First-principles data

A C atom (in C3H6O; bonded to 3 H and C; 0.2 Å above the adsorbate-free surface's top heavy atom) of reacted acetone (inserted into a surface Si-O bond) on dehydrated amorphous SiO₂ with strained, exposed Si sites and 1.4 free OH/nm² (at a coverage of 0.69/nm²) was studied in PBEsol ΔSCF on r²SCAN+rVV10 geometries (remark: not checked against measurements; one small patch, and a learned potential made the glass; the surface is metastable, as it has a lower form; other products may be lower), where its core-level C 1s binding-energy shift (relative to C bonded to 3 H and C in gaseous acetone) equals -0.62 eV.